DFT results

Zr3Si in P42/n, (100) surface
functional: r2SCAN
surface energy per unit area: 1.95 J m-2

TlGa7Br8Cl8 in P1
functional: rev-vdW-DF2
volume per atom: 30.2 A^3/atom

spinel ZnIn$_{2}$O$_{4}$
functional: r2SCAN
shear modulus G: 64 GPa
Young's modulus: 170 GPa

Ge1 Hf1 Pt1 in P6$_{3}$mc
functional: r2SCAN
volume per atom: 17.7 A^3/atom

AlSiCN in P3m1
functional: r2SCAN
density ρ: 3.24 g/cm^3
E$_{compound}$ − E$_{competing}$ phases: 38 meV/atom
cohesive energy (E$_{coh}$): 6.09 eV atom⁻¹

Mo1 Si1 Ta2 in P4$_{2}$/n
functional: r2SCAN
volume per atom: 16.3 A^3/atom

ScMoB4 in Pbam, interstitial H
functional: r2SCAN+rVV10, against HSE06's band edges
defect formation energy of interstitial hydrogen in the +1 charge state for E$_{F}$ at the top of the valence band: 1.42 eV

As1 Ca3 Cs1 Si1 in P4/nmm
functional: r2SCAN
heat of formation: -0.80 eV atom⁻¹

As4 Be1 Ge2 Zn1 in I$\bar{4}$, neutral zinc-site vacancy
functional: r2SCAN
change in net magnetic moment per vacancy: 0.00 μB

K1 N2 Ta1 in R$\bar{3}$m
functional: r2SCAN
B$_{0}$: 142 GPa

Mo1 Ti1 V1 in P3m1, (21$\bar{3}$0)-oriented surface
functional: r2SCAN
surface energy per unit area: 2.52 J m-2

Na1 O4 Ti5 in R$\bar{3}$m
functional: r2SCAN+rVV10
B$_{0}$: 167 GPa

C1 Mo2 Si3 Zr3 in P6$_{3}$/mcm
functional: r2SCAN
shear modulus G: 122 GPa
Young's modulus: 302 GPa

Be4TeS3 in Pmn21
functional: r2SCAN
shear modulus G: 60 GPa
Young's modulus: 145 GPa

ordered K$_{0.5}$Na$_{0.5}$AlTeS in C2/c
functional: HSE06
calculated minimum direct band gap: 3.45 eV
calculated energy gap including spin-orbit interaction: 3.23 eV

Co4 Ni1 Te10 in Pnnm
functional: r2SCAN
density ρ: 7.66 g/cm^3
E$_{compound}$ − E$_{competing}$ phases: 25 meV/atom
cohesive energy (E$_{coh}$): 3.24 eV atom⁻¹
D(E$_{F}$): 0.36 per eV per atom

Sb2 Sc1 Zn1 Zr4 in I4/mcm
functional: r2SCAN+rVV10
density ρ: 7.07 g/cm^3
E$_{compound}$ − E$_{competing}$ phases: 18 meV/atom
cohesive energy (E$_{coh}$): 5.12 eV atom⁻¹
D(E$_{F}$): 0.64 per eV per atom

As4 Ho3 O16 Tl1 in P$\bar{4}$m2
functional: r2SCAN+rVV10
density ρ: 6.78 g/cm^3
E$_{compound}$ − E$_{competing}$ phases: 18 meV/atom

O7 Pb3 Ti2 in Cmc2$_{1}$, (100)-oriented surface, atoms: as cut, against: water
functional: HSE06, as a correction to r2SCAN+rVV10
IP (HSE06): 5.16 eV
electron affinity χ calculated with HSE06: 1.74 eV

Cd1 In2 Pd1 Te4 in I$\bar{4}$2m
functional: r2SCAN+rVV10
heat of formation: -0.36 eV atom⁻¹

Cu4 Pt3 Zn1 in P6$_{3}$/mmc
functional: r2SCAN
volume per atom: 13.4 A^3/atom

CrTi23O48 in Cm
functional: r2SCAN+U
B$_{0}$: 196 GPa

Ca3 O16 Sc8 Th1 in Pmn2$_{1}$, (110)-oriented surface
functional: r2SCAN
surface energy per unit area: 1.20 J m-2

Mg9Sb2AsN3 in P-3m1
functional: a search for surface states (r2SCAN+rVV10)
remark: may differ on a face or cut of like energy
calculated energy depth to which empty surface states extend into the bandgap: 0.28 eV
calculated in-gap extent of occupied surface states above the bulk VBM: 0.00 eV
calculated combined extension of occupied and unoccupied surface states into the gap: 0.28 eV